Calculations on the reaction O-H* + MoO2Cl2 → O-MoO2Cl* + HCl on amorphous Ta2O5 with 4.7 OH per nm² (1.27 nm² cell) with HSE06-D3(BJ)//r²SCAN+rVV10 (remark: r2SCAN+rVV10 missed its lab check on barriers; a higher saddle may lie on the way; a lower path may exist; a proton moves first, over the path's highest saddle; one patch of a glass that a learned potential made; the slab has a lower form) yield a transition-state energy of a proton's move on adsorption (relative to the separated reactants) of -1.09 eV.